First-principles data

(100)-oriented ordered Zr0.5Ti0.5Si surface (space group No. 31), film 5.6 angstroms in thickness / GGA-PBE / surface energy γ 1.81 J m-2
Mg3NiF8 (space group No. 10) / GGA-PBEsol / unit-cell parameter a 4.641 angstrom / lattice parameter b 3.068 angstrom / c lattice constant 9.276 angstrom
(001)-oriented ordered Zr0.5Ti0.5O2 surface (space group No. 4), film 10.1 angstroms in thickness / MACE-MPA-0 (machine-learned potential) / surface energy γ 2.10 J m-2
GaBNAs (space group P-6m2) / PBE+D3(BJ) (remark: doubtful) / average ε_∞ 12.59 / polarization-averaged long-wavelength refractive index 3.548
(010)-oriented In2Al2N3As surface (space group No. 8), film 8.8 angstroms in thickness / GGA-PBEsol / VBM depth below vacuum 5.02 eV
(010)-oriented distorted 1T-NbTe2 surface, film 3.6 angstroms in thickness / GGA-PBE / mean density of states in a window of roughly ±0.2 eV centred on E_F 0.961 states/eV per atom
ZrO2, film, in (100) orientation,, about 7 Å thick, with sulfur in place of the outermost oxygen / r²SCAN / CBM depth below vacuum 5.23 eV
(110)-oriented Li2PdGa surface (space group No. 216), film 10.6 angstroms in thickness / DFT-LDA / mean density of states in a window of roughly ±0.2 eV centred on E_F 0.349 states/eV per atom
(001)-oriented CoWP surface (space group No. 62), film 13.5 angstroms in thickness / GGA-PBEsol / mean density of states in a window of roughly ±0.2 eV centred on E_F 0.690 states/eV per atom
Ag3In2BiO6 (space group C2/m) / PBE+D3 / enthalpy of formation -1.05 eV per atom
(010)-oriented Ni3Sn3Bi surface (space group No. 8), film 10.2 angstroms in thickness / r2SCAN+rVV10 / work function Φ 4.53 eV
SnSiGe2 (space group P3m1), (11-20) surface, 6.2 Å film, hydrogen-capped / PET-OMAD-S (machine-learned potential) / surface energy γ relative to the bulk crystal and gas-phase H2 0.247 J m-2